DFT results

ordered In0.5Al0.5Se [C2/c, No. 15] by DFT-r2SCAN → formation energy -0.79 eV/atom
Mo6RhLi11O24 [P1, No. 1] by DFT-HSE06 → formation energy -2.07 eV/atom